w-AlN:Sc with Sc at 27.1% of cation sites ((0001) film, biaxial strain ε = -1%, one quasi-random cation arrangement in an Al35Sc13N48 cell) was studied in PBEsol (remark: the same calculation in r2SCAN+rVV10 missed its lab check), where its optical permittivity perpendicular to c equals 5.24 and its optical permittivity along c equals 5.50. Within r2SCAN+rVV10 on rescaled rev-vdW-DF2 geometries, As in place of one Ni atom 0.7 Å below the Ni-terminated δ-Ni2Si(100) surface (axes b < a < c, As relaxes off the site) (remark: the same calculation in rev-vdW-DF2 missed its lab check on pure metals; the clean slab may be magnetic) is found to have a substitution energy (As taken from gaseous AsH3 minus 3/2 H2, Ni returned to ferromagnetic solid Ni) of -0.60 eV.